First-principles data

1. θ-Al2O3 in #12, Ge-for-Al substitution (Ge_Al) (4-fold site), 1-in-24 replacement: evGW0@r²SCAN calculated max. energy gap near EF 3.786 eV, calculated HOMO-LUMO gap 2.754 eV [measured: undoped Al2O3 (θ, C2/m): band gap 7.4 eV]